First-principles data

At the PBEsol level, rhombohedral ordered InP0.4As0.6 (R3m) shows a ρ of 5.275 g/cm³, an average nearest-neighbor distance of 2.583 Å, a cell parameter a of 4.247 Å, a unit-cell edge length c of 52.05 Å and a ⟨d⟩ from the In site to its 4 NNs of 2.602 Å.
According to PBEsol, Au2AgSn2 (P3m1) has a ρ of 11.29 g/cm³, an average nearest-neighbor distance of 2.791 Å, a cell parameter a of 4.514 Å, a unit-cell edge length c of 6.164 Å and a ⟨d⟩ from the Au site to its 11 NNs of 3.053 Å.
At the PBEsol level, orthorhombic SnHfSi2O8 (Pmmm) shows a ρ of 6.643 g/cm³ and an average nearest-neighbor distance of 1.844 Å.
At the PBEsol level, cubic B3AlN4 (P-43m) shows a ρ of 3.439 g/cm³, an average nearest-neighbor distance of 1.637 Å, a cell parameter a of 3.820 Å and a ⟨d⟩ from the B site to its 4 NNs of 1.617 Å.
At the PBEsol level, spinel Zr3N4 shows a ρ of 5.844 g/cm³, an average nearest-neighbor distance of 2.123 Å, a cell parameter a of 9.083 Å and an average first-shell bond length around the Zr site of 2.174 Å. Experiment gives Zr3N4 (cubic (c-Zr3N4), I-43d) a density of 7.15 g/cm³.
According to PBEsol, trigonal Sn3N4 (P31c) has a ρ of 5.789 g/cm³, an average nearest-neighbor distance of 2.030 Å, a cell parameter a of 9.105 Å, a unit-cell edge length c of 6.587 Å and a ⟨d⟩ from the Sn site to its 4 NNs of 2.041 Å. Experimentally, Sn3N4 (γ, spinel, Fd-3m) has a density of 7.42 g/cm³.
At the PBEsol level, monoclinic ZrGeSiN4 (Cm) shows a ρ of 5.416 g/cm³, an average nearest-neighbor distance of 1.859 Å, a cell parameter a of 10.38 Å, a unit-cell edge length b of 5.983 Å, a unit-cell edge length c of 5.874 Å and a β angle of the conventional unit cell of 123.5 degrees.
At the PBEsol level, Sr2HfZrO6 (P4/mbm) shows a ρ of 6.610 g/cm³, an average nearest-neighbor distance of 2.175 Å, a cell parameter a of 5.725 Å and a unit-cell edge length c of 8.292 Å.
According to r2SCAN, B2 LiMg (Pm-3m) has a ρ of 1.295 g/cm³, an average nearest-neighbor distance of 2.963 Å, a cell parameter a of 3.422 Å and a ⟨d⟩ from the Li site to its 8 NNs of 2.963 Å.
At the PBEsol level, Ru2FeV (Fm-3m) shows a ρ of 9.945 g/cm³, an average nearest-neighbor distance of 2.559 Å, a cell parameter a of 5.909 Å and a ⟨d⟩ from the V site to its 8 NNs of 2.559 Å.
At the r2SCAN level, monoclinic HfGeN2 (C2/m) shows a ρ of 8.700 g/cm³, an average nearest-neighbor distance of 2.009 Å, a cell parameter a of 10.86 Å, a unit-cell edge length b of 3.194 Å, a unit-cell edge length c of 6.714 Å and a β angle of the conventional unit cell of 113.7 degrees.
At the PBEsol level, cubic HfSiO4 (F-43m) shows a ρ of 3.252 g/cm³, an average nearest-neighbor distance of 1.676 Å, a cell parameter a of 8.206 Å and a ⟨d⟩ from the Hf site to its 4 NNs of 1.928 Å. Experiment gives HfSiO4 (hafnon, zircon type, I41/amd) a density of 7 g/cm³.
According to PBE, CdIn4As4Te (R3m) has a ρ of 5.381 g/cm³, an average nearest-neighbor distance of 2.692 Å, a cell parameter a of 4.420 Å, a unit-cell edge length c of 54.66 Å and a ⟨d⟩ from the Te site to its 4 NNs of 2.842 Å.
At the r2SCAN level, rutile FeF2 shows a ρ of 4.326 g/cm³, an average nearest-neighbor distance of 1.977 Å, a cell parameter a of 4.653 Å, a unit-cell edge length c of 3.328 Å and a ⟨d⟩ from the Fe site to its 6 NNs of 2.072 Å. In the lab, it shows a density of 4.28 g/cm³ (rutile) and a = 4.69, c = 3.31 Å (rutile).
At the PBE level, trigonal AlGaIn2As4 (P3m1) shows a ρ of 4.888 g/cm³, an average nearest-neighbor distance of 2.553 Å, a cell parameter a of 4.205 Å, a unit-cell edge length c of 13.89 Å and a ⟨d⟩ from the As site to its 4 NNs of 2.586 Å.
According to r2SCAN, SnSiO4 (Fmmm) has a ρ of 2.557 g/cm³, an average nearest-neighbor distance of 1.707 Å, a cell parameter a of 5.535 Å, a unit-cell edge length b of 13.24 Å, a unit-cell edge length c of 14.95 Å and a ⟨d⟩ from the Sn site to its 4 NNs of 1.902 Å.
At the PBEsol level, rhombohedral Mg2SbCl (R3m) shows a ρ of 3.380 g/cm³, an average nearest-neighbor distance of 2.630 Å, a cell parameter a of 4.768 Å, a unit-cell edge length c of 15.40 Å and a ⟨d⟩ from the Sb site to its 4 NNs of 2.792 Å.
According to r2SCAN, trigonal Ga3As2Sb (P3m1) (remark: doubtful: two programs disagree under PBEsol) has a ρ of 5.371 g/cm³.
According to r2SCAN, monoclinic Ge2BiSc3Te8 (Pm) has a ρ of 5.272 g/cm³, an average nearest-neighbor distance of 2.851 Å, a cell parameter a of 7.298 Å, a unit-cell edge length b of 4.236 Å, a unit-cell edge length c of 15.39 Å and a β angle of the conventional unit cell of 90.48 degrees.
At the PBE level, trigonal HfMoP2 (P-3m1) shows a ρ of 8.676 g/cm³, an average nearest-neighbor distance of 2.522 Å, a cell parameter a of 3.317 Å, a unit-cell edge length c of 6.758 Å and a ⟨d⟩ from the Hf site to its 6 NNs of 2.621 Å.
At the PBEsol level, monoclinic ordered Ta0.5Nb0.5Al3 (C2) shows a ρ of 5.803 g/cm³, an average nearest-neighbor distance of 2.701 Å, a cell parameter a of 9.347 Å, a unit-cell edge length b of 11.47 Å, a unit-cell edge length c of 7.650 Å and a β angle of the conventional unit cell of 114.2 degrees.
At the PBE level, trigonal Pd2Fe (P-3m1) shows a ρ of 10.28 g/cm³, an average nearest-neighbor distance of 2.634 Å, a cell parameter a of 2.761 Å, a unit-cell edge length c of 6.577 Å and a ⟨d⟩ from the Pd site to its 12 NNs of 2.756 Å.
According to PBE, magnesioferrite (Fe2MgO4) (remark: not the ground state) has a ρ of 4.290 g/cm³, an average nearest-neighbor distance of 2.007 Å, a cell parameter a of 8.524 Å and a ⟨d⟩ from the Mg site to its 4 NNs of 1.989 Å. In experiments on it, the density is 4.51 g/cm³ (spinel, calculated from cell) and a = 8.36 Å (spinel, 298 K).
According to PBE, YAl2GaN4 (Cmmm) has a ρ of 5.300 g/cm³, an average nearest-neighbor distance of 2.131 Å, a cell parameter a of 6.192 Å, a unit-cell edge length b of 8.659 Å, a unit-cell edge length c of 3.139 Å and a ⟨d⟩ from the Ga site to its 6 NNs of 2.108 Å.